Calculated properties

crystal; symmetry; method; result
Mg5Rh2Au; #55; r²SCAN; "Rh 4d projected DOS at the Fermi level (states/eV per Rh atom) 0.71; Au 5d projected DOS at the Fermi level (states/eV per Au atom) 0.055"
Sr2Ga2Sn3; #12; r²SCAN; "Sr 4d projected DOS at the Fermi level (states/eV per Sr atom) 0.29; Ga 4s projected DOS at the Fermi level (states/eV per Ga atom) 0.044; Ga 4p projected DOS at the Fermi level (states/eV per Ga atom) 0.20; Sn 5s projected DOS at the Fermi level (states/eV per Sn atom) 0.049; Sn 5p projected DOS at the Fermi level (states/eV per Sn atom) 0.30"
Zn3GaCr8S16; R3m; r²SCAN; "Zn 3d projected DOS at the Fermi level (states/eV per Zn atom) 0.003; Ga 4s projected DOS at the Fermi level (states/eV per Ga atom) 0.16; Ga 4p projected DOS at the Fermi level (states/eV per Ga atom) 0.20; Cr 3d projected DOS at the Fermi level (states/eV per Cr atom) 0.49; S 3p projected DOS at the Fermi level (states/eV per S atom) 0.083"
Ca3Pd4Si4; I-43m; r²SCAN; "Ca 3d projected DOS at the Fermi level (states/eV per Ca atom) 0.37; Pd 4d projected DOS at the Fermi level (states/eV per Pd atom) 0.27; Si 3p projected DOS at the Fermi level (states/eV per Si atom) 0.54"